Calculated properties

r2SCAN+rVV10 predicts that Fe3Te2 [Ibam] has a magnetization M of 0.00 μB/atom.

r2SCAN+U predicts that cobalt dioxide (CoO2) [No. 62] has a magnetization M of 0.00 μB/atom.

r2SCAN+U+rVV10 gives Cs3LiV2Cl9 [No. 12] a magnetization M of 0.00 μB/atom.

r2SCAN+rVV10 predicts that Fr4RbP4 [No. 8] has a magnetization M of 0.00 μB/atom.

DFT-r2SCAN predicts that HfCo5B2 [No. 71] has a magnetization M of 0.74 μB/atom.

DFT-r2SCAN gives Y3ZnN [Cmcm] a magnetization M of 0.18 μB/atom.

DFT-r2SCAN gives HfFePdAl [No. 216] a magnetization M of 0.00 μB/atom.

r2SCAN+U gives NaNpCl5 [C2/c] a magnetization M of 0.43 μB/atom.

DFT-r2SCAN predicts that Ti [Fmmm] has a magnetization M of 0.00 μB/atom.

r2SCAN+rVV10 predicts that RaAc2MnS5 [No. 140] has a magnetization M of 0.00 μB/atom.

r2SCAN+rVV10 gives C32H28CuN4O8 [No. 2] a magnetization M of 0.01 μB/atom.

DFT-r2SCAN predicts that Mg2MnRhAs2 [No. 72] has a magnetization M of 0.00 μB/atom.